crystal; space group; theory; bulk modulus [GPa]
Y2InN; Cmcm, #63; r2SCAN; 92
Mg8Ni7ZnBi8; F-43m, #216; r2SCAN+rVV10; 76
ScHf3Al8; R3m; r2SCAN; 120
Ca3Mg5F16; P2/c, #13; r2SCAN+rVV10; 85
Ca2GdO3; P-3m1, #164; r2SCAN; 129
Ac4Al3CrO12; P4/mmm, #123; r2SCAN; 201
Ti3Ag2ZnGa6; P4/mmm, #123; r2SCAN+rVV10; 121
Ca3CdO4; P4/nmm, #129; r2SCAN+rVV10; 127